| compound | symmetry | system | method | binding energy E_b of the lowest-energy direct exciton [eV] | photon energy of the first optically allowed exciton resonance [eV] | refractive index n at 589 nm with electron-hole interaction |
|---|---|---|---|---|---|---|
| TaLi₇O₆ | R3 | +1.2% [0001] uniaxial strain | G0W0+BSE | 1.924 | 5.298 | 1.900 |